Calculated properties

2H-stacked MoSe2 (P63/mmc) in which vanadium substitutes for 2% of the molybdenum atoms (impurity density 3.2×10²⁰ cm⁻³), bulk layered crystal, periodic array of neutral dopants, at the undoped r2SCAN+rVV10 lattice, site symmetry -6m2 | r²SCAN+rVV10 (remark: not checked against measurements) | mean nearest-neighbour distance of vanadium 2.478 Å | displacement of the V atom from its ideal lattice site 0.00 Å | avg. NN bond length of the replaced host atom (undoped) 2.530 Å
2H-MoS2 (P63/mmc) with V on 4.17% of the Mo sites (7.7×10²⁰ cm⁻³), bulk layered crystal, periodic array of neutral dopants, at the undoped r2SCAN+rVV10 lattice, site symmetry -6m2 | r²SCAN+rVV10 (remark: not checked against measurements) | mean nearest-neighbour distance of vanadium 2.351 Å | displacement of the V atom from its ideal lattice site 0.00 Å | avg. NN bond length of the replaced host atom (undoped) 2.405 Å